First-principles data

Compound & Space group & Theory & Result \\
\hline
Fr$_{4}$PoSe & P4/mmm & r2SCAN+rVV10 & density of states effective mass for electrons 0.26 m_0; effective conduction band density of states (300 K) 3.3e+18 per cm³; energy separation to the next conduction band 1.04 eV; valence-band hole effective mass 2.5 m_0; effective hole mass for density of states calculations 5.7 m_0; valence band effective density of states N$_{v}$ at 300 K 3.4e+20 per cm³ \\
GeNb$_{2}$O$_{6}$ & C2/c & r2SCAN & density of states effective mass for electrons 4.4 m_0; effective conduction band density of states (300 K) 2.3e+20 per cm³; energy separation to the next conduction band 0.09 eV; valence-band hole effective mass 1.7 m_0; effective hole mass for density of states calculations 3.8 m_0; valence band effective density of states N$_{v}$ at 300 K 1.8e+20 per cm³ \\
Rb$_{3}$Ce$_{2}$BiSe$_{6}$ & No. 12 & r2SCAN+rVV10 & density of states effective mass for electrons 21 m_0; effective conduction band density of states (300 K) 2.4e+21 per cm³; energy separation to the next conduction band of the same spin 0.00 eV; effective hole mass for density of states calculations 32 m_0; valence band effective density of states N$_{v}$ at 300 K 4.6e+21 per cm³; energy separation to the next valence band of the same spin 1.55 eV \\
Ba$_{4}$Fe$_{2}$O$_{10}$Pt & Cmce & r2SCAN+U & density of states effective mass for electrons 4.5 m_0; effective conduction band density of states (300 K) 2.4e+20 per cm³; energy separation to the next conduction band of the same spin 0.00 eV; energy of the opposite-spin conduction band minimum above the CBM 0.99 eV; valence-band hole effective mass 3.4 m_0; effective hole mass for density of states calculations 2.4 m_0 \\
CaF$_{4}$Nd$_{2}$S$_{2}$ & I4/mmm & r2SCAN & density of states effective mass for electrons 0.53 m_0; effective conduction band density of states (300 K) 9.6e+18 per cm³; energy separation to the next conduction band 0.61 eV; valence-band hole effective mass 0.63 m_0; effective hole mass for density of states calculations 2.6 m_0; valence band effective density of states N$_{v}$ at 300 K 1e+20 per cm³ \\
LiMnO$_{12}$P$_{4}$ & P1 & r2SCAN+U & density of states effective mass for electrons 11 m_0; effective conduction band density of states (300 K) 8.8e+20 per cm³; energy separation to the next conduction band of the same spin 2.02 eV; valence-band hole effective mass 24 m_0; effective hole mass for density of states calculations 13 m_0; valence band effective density of states N$_{v}$ at 300 K 1.2e+21 per cm³ \\
Ac$_{2}$NiO$_{6}$Sn & P2$_{1}$/c & r2SCAN+U & density of states effective mass for electrons 1.5 m_0; effective conduction band density of states (300 K) 4.7e+19 per cm³; energy separation to the next conduction band of the same spin 0.01 eV; valence-band hole effective mass 1.1 m_0; effective hole mass for density of states calculations 2.3 m_0; valence band effective density of states N$_{v}$ at 300 K 9e+19 per cm³ \\
Br$_{2}$Cd$_{3}$O$_{6}$Te$_{2}$ & C2/m & r2SCAN+rVV10 & density of states effective mass for electrons 0.99 m_0; effective conduction band density of states (300 K) 2.5e+19 per cm³; energy separation to the next conduction band 0.59 eV; valence-band hole effective mass 1.4 m_0; effective hole mass for density of states calculations 2.1 m_0; valence band effective density of states N$_{v}$ at 300 K 7.7e+19 per cm³ \\
La$_{2}$O$_{4}$Zn & C2/m & r2SCAN & density of states effective mass for electrons 0.58 m_0; effective conduction band density of states (300 K) 1.1e+19 per cm³; energy separation to the next conduction band 1.08 eV; valence-band hole effective mass 3.1 m_0; effective hole mass for density of states calculations 5.4 m_0; valence band effective density of states N$_{v}$ at 300 K 3.1e+20 per cm³ \\
RbKTcF6 & P-31c & r2SCAN & density of states effective mass for electrons 27 m_0; effective conduction band density of states (300 K) 3.5e+21 per cm³; energy separation to the next conduction band of the same spin 0.00 eV; energy of the opposite-spin conduction band minimum above the CBM 1.32 eV; valence-band hole effective mass 28 m_0; effective hole mass for density of states calculations 16 m_0 \\
Fe$_{2}$O$_{24}$P$_{6}$Ti$_{3}$W & P1 & r2SCAN+U & density of states effective mass for electrons 8.9 m_0; effective conduction band density of states (300 K) 6.6e+20 per cm³; energy separation to the next conduction band of the same spin 0.06 eV; energy of the opposite-spin conduction band minimum above the CBM 0.13 eV; effective hole mass for density of states calculations 11 m_0; valence band effective density of states N$_{v}$ at 300 K 9.1e+20 per cm³ \\
Au$_{4}$Sn$_{4}$Zr$_{3}$ & I-42m & r2SCAN & density of states effective mass for electrons 1.5 m_0; effective conduction band density of states (300 K) 4.5e+19 per cm³; energy separation to the next conduction band 0.00 eV; valence-band hole effective mass 0.53 m_0; effective hole mass for density of states calculations 1.5 m_0; valence band effective density of states N$_{v}$ at 300 K 4.8e+19 per cm³ \\
CeS$_{6}$Tl$_{3}$Y$_{2}$ & C2/m & r2SCAN+rVV10 & density of states effective mass for electrons 3.9 m_0; effective conduction band density of states (300 K) 2e+20 per cm³; energy separation to the next conduction band of the same spin 0.01 eV; energy of the opposite-spin conduction band minimum above the CBM 0.15 eV; effective hole mass for density of states calculations 20 m_0; valence band effective density of states N$_{v}$ at 300 K 2.3e+21 per cm³ \\
Th4NpS10 & I4/m & r2SCAN & density of states effective mass for electrons 17 m_0; effective conduction band density of states (300 K) 1.8e+21 per cm³; energy separation to the next conduction band of the same spin 0.00 eV; valence-band hole effective mass 1.9 m_0; effective hole mass for density of states calculations 6.3 m_0; valence band effective density of states N$_{v}$ at 300 K 4e+20 per cm³ \\
O$_{5}$PSb & P2$_{1}$2$_{1}$2$_{1}$ & r2SCAN & density of states effective mass for electrons 0.50 m_0; effective conduction band density of states (300 K) 8.9e+18 per cm³; energy separation to the next conduction band 1.46 eV; valence-band hole effective mass 6.9 m_0; effective hole mass for density of states calculations 12 m_0; valence band effective density of states N$_{v}$ at 300 K 9.9e+20 per cm³ \\
Br$_{5}$Cs$_{3}$Eu$_{2}$I$_{2}$ & I4/mmm & r2SCAN+rVV10 & density of states effective mass for electrons 0.65 m_0; effective conduction band density of states (300 K) 1.3e+19 per cm³; energy separation to the next conduction band of the same spin 0.07 eV; energy of the opposite-spin conduction band minimum above the CBM 0.19 eV; valence-band hole effective mass 22 m_0; effective hole mass for density of states calculations 13 m_0 \\
AuH$_{6}$RbSi & P1 & r2SCAN & density of states effective mass for electrons 1.6 m_0; effective conduction band density of states (300 K) 4.9e+19 per cm³; energy separation to the next conduction band 0.53 eV; valence-band hole effective mass 6.2 m_0; effective hole mass for density of states calculations 10 m_0; valence band effective density of states N$_{v}$ at 300 K 8.3e+20 per cm³ \\
Ca2ZnBi2 & Cmc21 & r2SCAN+rVV10 & density of states effective mass for electrons 0.45 m_0; effective conduction band density of states (300 K) 7.5e+18 per cm³; energy separation to the next conduction band 0.43 eV; valence-band hole effective mass 0.23 m_0; effective hole mass for density of states calculations 0.42 m_0; valence band effective density of states N$_{v}$ at 300 K 6.9e+18 per cm³ \\
Be$_{2}$H$_{8}$LaNa & P-3 & r2SCAN & density of states effective mass for electrons 7.0 m_0; effective conduction band density of states (300 K) 4.7e+20 per cm³; energy separation to the next conduction band 0.00 eV; valence-band hole effective mass 1.7 m_0; effective hole mass for density of states calculations 7.8 m_0; valence band effective density of states N$_{v}$ at 300 K 5.5e+20 per cm³ \\
CaCuO$_{8}$Pu$_{2}$ & Cmmm & r2SCAN & density of states effective mass for electrons 1.3 m_0; effective conduction band density of states (300 K) 3.6e+19 per cm³; energy separation to the next conduction band of the same spin 0.64 eV; energy of the opposite-spin conduction band minimum above the CBM 1.27 eV; valence-band hole effective mass 4.7 m_0; effective hole mass for density of states calculations 4.0 m_0 \\
O$_{8}$RuS$_{2}$Tl & C2/m & r2SCAN & density of states effective mass for electrons 16 m_0; effective conduction band density of states (300 K) 1.5e+21 per cm³; energy separation to the next conduction band of the same spin 1.16 eV; valence-band hole effective mass 8.6 m_0; effective hole mass for density of states calculations 8.0 m_0; valence band effective density of states N$_{v}$ at 300 K 5.7e+20 per cm³ \\
Cu$_{3}$Na$_{2}$O$_{4}$ & C2/m & r2SCAN & density of states effective mass for electrons 5.4 m_0; effective conduction band density of states (300 K) 3.1e+20 per cm³; energy separation to the next conduction band of the same spin 0.18 eV; valence-band hole effective mass 1.8 m_0; effective hole mass for density of states calculations 4.2 m_0; valence band effective density of states N$_{v}$ at 300 K 2.1e+20 per cm³ \\
O$_{10}$P$_{2}$SrV$_{2}$ & Fdd2 & r2SCAN+U & density of states effective mass for electrons 8.4 m_0; effective conduction band density of states (300 K) 6.1e+20 per cm³; energy separation to the next conduction band of the same spin 0.00 eV; energy of the opposite-spin conduction band minimum above the CBM 0.83 eV; valence-band hole effective mass 5.3 m_0; effective hole mass for density of states calculations 3.2 m_0 \\
F$_{3}$IKSb & P-1 & r2SCAN & density of states effective mass for electrons 1.9 m_0; effective conduction band density of states (300 K) 6.7e+19 per cm³; energy separation to the next conduction band 0.10 eV; valence-band hole effective mass 3.6 m_0; effective hole mass for density of states calculations 6.3 m_0; valence band effective density of states N$_{v}$ at 300 K 4e+20 per cm³ \\